DFT results

r2SCAN+rVV10 run on orthorhombic Ni2Si(001)/rhombohedral YOF(0001) stack, fit 2 (remark: this method failed a lab check: work of separation) finished: work of separation = 0.540 J/m^2
r2SCAN+rVV10 run on monoclinic Te2O5(100)/orthorhombic YCuS2(001) stack finished: work of separation = 0.922 J/m^2, shortest nearest-neighbour distance across the interface = 1.99 Å, interface dipole Δ = 1.17 eV
r2SCAN+rVV10 run on monoclinic Ni3Sn4(001)/rhombohedral In6WO12(11-20) stack finished: shortest nearest-neighbour distance across the interface = 2.03 Å, interface dipole Δ = 0.574 eV
r2SCAN+rVV10 with HSE06 band edges run on HfO2(001) (tetragonal zirconia structure) with a TiN(001) overlayer finished: n-type Schottky barrier = 1.19 eV [expt.: TiN on HfO2: Schottky barrier for electrons 2.55 eV (film, thick HfO2 on thin SiO2, zero-field extrapolation, internal photoemission)]
r2SCAN+rVV10 with HSE06 band edges run on 1L-MoSSe (S side down)/In(001) (remark: this method failed a lab check: a barrier's change between two contacts, against spectra) finished: n-type Schottky barrier = 0.267 eV, p-type Schottky barrier = 1.68 eV
HSE06 with spin–orbit coupling run on Zn0.6875Mg0.3125S0.5625Te0.4375/Mg0.5625Cd0.4375Se heterojunction, (110) orientation, at the in-plane lattice constant of InP finished: ΔE_c (Mg0.5625Cd0.4375Se relative to Zn0.6875Mg0.3125S0.5625Te0.4375) = -0.252 eV, ΔE_v (Zn0.6875Mg0.3125S0.5625Te0.4375 relative to Mg0.5625Cd0.4375Se) = 0.634 eV, calculated band gap E_g of Zn0.6875Mg0.3125S0.5625Te0.4375 = 2.08 eV, calculated band gap E_g of Mg0.5625Cd0.4375Se = 2.46 eV
r2SCAN+rVV10 with HSE06 band edges run on tetragonal Ba2CaWO6(110) on a cubic BaSnO3(100) substrate, fit 2 finished: ΔE_v (Ba2CaWO6 relative to BaSnO3) = -0.156 eV, ΔE_c (Ba2CaWO6 relative to BaSnO3) = 1.50 eV
r2SCAN+rVV10 with HSE06 band edges run on tetragonal GeO2(100) on a tetragonal LaOBr(001) substrate finished: ΔE_v (GeO2 relative to LaOBr) = -1.71 eV, ΔE_c (GeO2 relative to LaOBr) = -2.99 eV